Calculated properties

crystal, space group, theory, remark, result
interface between HfSi2 and AlGaAs2(001), -, r²SCAN, -, energy per unit interface area -0.0423 J m⁻²
"P63/mmc V2AlC(0001) on F-43m ZnS(110), fit 3", -, r2SCAN+rVV10, this method failed a lab check: work of separation, ideal work of separation 2.62 J m⁻²
ordered Zr0.625Ti0.375N, R-3m, r²SCAN, -, lattice mismatch strain on 4H-SiC(0001) (best symmetry-preserving match) 2.6 %; smallest commensurate supercell area on 4H-SiC(0001) with strain ≤ 2% 107 Å²; lattice mismatch strain on 4H-SiC(0001) (best simple match that preserves symmetry) 2.6 %; strain ε of the best simple epitaxial fit to 4H-SiC(0001) 2.6 %
"β-Ga0.75Al1.25O3/β-Al1.25In0.25Ga0.5O3, (001) orientation, at the in-plane lattice constant of β-Al0.5Ga1.5O3", -, a dielectric-dependent hybrid + spin-orbit coupling, this method failed a lab check: barrier for holes, hole barrier from β-Ga0.75Al1.25O3 into β-Al1.25In0.25Ga0.5O3 -0.00778 eV